Computed values

1. half-Heusler HfPtGe: r2SCAN E above hull 0.0 meV/atom, atomisation energy per atom 6.38 eV/atom, mass density 12.82 g/cm3, E$_{form}$ (SOC) -1.072 eV/atom
2. Cu$_2$ZnGeTeS$_3$ (space group Cm): HSE06 calculated energy band gap 1.13 eV
3. CsCmS$_4$ (space group P4/nbm): r2SCAN+rVV10 total magnetization 0.00 μB per formula unit
4. ScPd$_6$Sb$_2$ (space group C2/m): r2SCAN ε$_2$^inter(3 eV) 12, ε$_2$^inter(5 eV) 7.8
5. BaYAgTe2Se (space group Cmcm): r2SCAN+rVV10 avg. Bader vol. (Ag) 21.4 Å^3, avg. Bader vol. (Ba) 27.6 Å^3, avg. Bader vol. (Y) 16.1 Å^3, avg. Bader vol. (Te) 41.7 Å^3, avg. Bader vol. (Se) 31.4 Å^3
6. MnFeP$_4$O$_{12}$ (space group C2/c): r2SCAN+U n(Mn 3d) per atom summed over filled states 5.1, mean energy of the filled manganese 3d states measured from the valence band edge -2.32 eV, n(Fe 3d) per atom summed over filled states 6.2, mean energy of the filled iron 3d states measured from the valence band edge -3.07 eV, n(P 3p) per atom summed over filled states 1.0, mean energy of the filled phosphorus 3p states measured from the valence band edge -7.22 eV
7. TlBr4 (space group C2/m): r2SCAN+rVV10 shifted to the HSE06 gap calculated onset energy in excess of the band gap E$_g$ 0.11 eV, absorption threshold for vertical transitions at α = 10 μm⁻¹ 2.53 eV, linear absorption coefficient (direct transitions, 589 nm) 0.00 per μm, ideal solar cell efficiency for a 0.5 μm thick absorber with direct absorption only 12.6 %
8. Ti$_2$VPt (space group P4$_2$/mmc): r2SCAN unscreened plasma frequency 3.26 eV, √⟨v_F²⟩ 2.50 ×10⁵ m/s, ρλ 12.9 ×10⁻¹⁶ Ω m², ω$_p$,min 2.36 eV, plasma frequency along the direction where it is highest 3.63 eV, product of bulk resistivity and mean free path (ρ$_{0λ}$) along the optimal axis 10.8 ×10⁻¹⁶ Ω m²
9. Ca$_2$Pd$_3$Ga$_4$ (space group Cmce): r2SCAN bare conduction-electron plasma energy E$_p$ 4.22 eV, lowest principal unscreened plasma frequency 3.87 eV, first (lowest) plasmon energy 12.88 eV, plasmonic figure of merit −ε′/ε″ at 633 nm 0.94, solar absorptance of an opaque sample 30 %, luminous transmittance T$_{lum}$ for a 10 nm thin film 36 %
10. Cu$_3$AuF$_8$ (space group P$\bar{1}$): r2SCAN+U formation energy per atom -1.61 eV/atom
11. ordered Sr$_{0.75}$Ca$_{0.25}$Ir$_2$ (space group R3m): r2SCAN mean atoms-in-molecules (AIM) charge on Sr 1.33 e, mean atoms-in-molecules (AIM) charge on Ca 1.39 e, mean atoms-in-molecules (AIM) charge on Ir -0.67 e
12. Mg2InN (space group R-3m): r2SCAN formation energy per atom -0.57 eV/atom